β-ZrNI by vdW-DF3-opt2 → magnetic moment per atom 0.00 μB/atom
Th2TcCuSb4 (P-4m2, #115) by PBEsol → magnetic moment per atom 0.00 μB/atom
antifluorite K2Se by r²SCAN+rVV10 → magnetic moment per atom 0.00 μB/atom
LaSm3Bi8O18 (P1) by r²SCAN (remark: 4f moments left out) → magnetic moment per atom 0.00 μB/atom
Ru2ZnSi2 (I4/mmm, #139) by r²SCAN → magnetic moment per atom 0.00 μB/atom
CsZr2Sn2Te2 (I4/mmm, #139) by r²SCAN → magnetic moment per atom 0.00 μB/atom
Cs2LiScBr6 (R-3m) by r²SCAN+rVV10 → magnetic moment per atom 0.00 μB/atom
YOs2B2 (Fddd, #70) by r²SCAN → magnetic moment per atom 0.00 μB/atom
B2 ThAs by PBE → magnetic moment per atom 0.00 μB/atom
LaCuIn (P-62m) by r²SCAN → magnetic moment per atom 0.00 μB/atom
Rb2Si3B2O10 (I212121, #24) by r²SCAN → magnetic moment per atom 0.00 μB/atom
MgTiW3N6 (P-31m, #162) by r²SCAN → magnetic moment per atom 0.00 μB/atom
Na8SnO6 (R-3) by r²SCAN+rVV10 → magnetic moment per atom 0.00 μB/atom
TiBH (R-3m, #166) by PBEsol → magnetic moment per atom 0.00 μB/atom
Co2NiCu (R-3m, #166) by r²SCAN (remark: the magnetic order is undecided) → magnetic moment per atom 0.00 μB/atom
half-Heusler LuPdSb (F-43m, #216) by r²SCAN+rVV10 → magnetic moment per atom 0.00 μB/atom